DFT results

When a (010)-oriented surface of ZnBeTe2 (Cm, no. 8) (4.1 Å film) is calculated with r²SCAN, the surface energy per unit area is 0.28 J/m^2.
We ran PET-MAD-S 1.6 (machine-learned potential) on a (001)-oriented surface of Rh2B (Pnnm, no. 58) (6.3 Å film) and found that its surface energy per unit area is 2.67 J/m^2.
We ran PBEsol on a (10-10)-oriented surface of Pt3SeTe5 (P31m, no. 157) (18.1 Å film) and found that its surface energy per unit area is 0.92 J/m^2.
When the (311) surface of IrSn2 (Fm-3m) (7.7 Å film) is calculated with WC (remark: doubtful: it includes the strain energy of another functional's geometry), the surface energy per unit area is 1.34 J/m^2.
When the (110) surface of Sr2OTe (Cmcm) (8.1 Å film) is calculated with MS-B86bl (remark: doubtful: it includes the strain energy of another functional's geometry), the surface energy per unit area is 0.52 J/m^2.
We ran HISS on a (110)-oriented surface of AlNi2Mg (Fm-3m, no. 225) (10.3 Å film) (remark: doubtful: it includes the strain energy of another functional's geometry) and found that its surface energy per unit area is 1.47 J/m^2.
When the (10-10) surface of NiPbF6 (R-3) (6.0 Å film) is calculated with PBEsol, the surface energy per unit area is 0.52 J/m^2.
When a (11-20)-oriented surface of TlYSeTe (P-6m2, no. 187) (4.2 Å film) is calculated with r²SCAN, the surface energy per unit area is 0.40 J/m^2.
We ran HSE06 on a (110)-oriented surface of WTiB2 (Amm2, no. 38) (5.5 Å film) (remark: doubtful: it includes the strain energy of another functional's geometry) and found that its surface energy per unit area is 3.53 J/m^2.
When a (10-10)-oriented surface of BiMg5 (R32, no. 155) (4.8 Å film) is calculated with MACE-MPA-0 (machine-learned potential), the surface energy per unit area is 0.57 J/m^2.
When the (11-20) surface of CuZnAs (P63mc) (8.2 Å film) is calculated with HSE06 (remark: doubtful: it includes the strain energy of another functional's geometry), the surface energy per unit area is 0.67 J/m^2.
When a (110)-oriented surface of Ca2SrBa3 (P4/mmm, no. 123) (9.9 Å film) is calculated with r²SCAN, the surface energy per unit area is 0.37 J/m^2.
We ran HISS on a (100)-oriented surface of CuRhScSi2 (I-4m2, no. 119) (5.7 Å film) (remark: doubtful: it includes the strain energy of another functional's geometry) and found that its surface energy per unit area is 1.96 J/m^2.
We ran PBEsol on a (100)-oriented surface of PtLaBN (P4/nmm, no. 129) (9.5 Å film) and found that its surface energy per unit area is 1.78 J/m^2.
We ran PBEsol on a (100)-oriented surface of VAuAg2S4 (I-42m, no. 121) (11.1 Å film) and found that its surface energy per unit area is 0.21 J/m^2.
When a (11-20)-oriented surface of scandium monoselenide (P-6m2, no. 187) (9.0 Å film) is calculated with r2SCAN+rVV10, the surface energy per unit area is 1.00 J/m^2.
We ran r²SCAN on a (100)-oriented surface of Al2Ga2Yb (I4/mmm, no. 139) (8.3 Å film) and found that its surface energy per unit area is 1.01 J/m^2.
When a (10-10)-oriented surface of Sn4AuPd6Cu (P-3m1, no. 164) (3.9 Å film) is calculated with rev-vdW-DF2 (remark: doubtful: it includes the strain energy of another functional's geometry), the surface energy per unit area is 0.92 J/m^2.
We ran HSEsol on the (0001) surface of MnPt3 (P63/mmc) (4.5 Å film) (remark: doubtful: it includes the strain energy of another functional's geometry) and found that its surface energy per unit area is 1.73 J/m^2.
We ran HSE06 on a (001)-oriented surface of Pd2Mg (Pnma, no. 62) (8.1 Å film) (remark: doubtful: it includes the strain energy of another functional's geometry) and found that its surface energy per unit area is 1.43 J/m^2.
We ran LDA on a (101)-oriented surface of Cu3Zr4 (I4/mmm, no. 139) (12.7 Å film) (remark: doubtful: it includes the strain energy of another functional's geometry) and found that its surface energy per unit area is 2.24 J/m^2.
When a (010)-oriented surface of Ni2Co2Ru3 (Cm, no. 8) (3.9 Å film) is calculated with BEEF-vdW (remark: doubtful: it includes the strain energy of another functional's geometry), the surface energy per unit area is 2.50 J/m^2.
We ran HSE06 on a (100)-oriented surface of NbEuNaKO5 (P4/nmm, no. 129) (11.3 Å film) (remark: doubtful: it includes the strain energy of another functional's geometry) and found that its surface energy per unit area is 0.74 J/m^2.
We ran HSE06 on a (10-10)-oriented surface of Zn2IrSr (P63/mmc, no. 194) (11.2 Å film) (remark: doubtful: it includes the strain energy of another functional's geometry) and found that its surface energy per unit area is 0.95 J/m^2.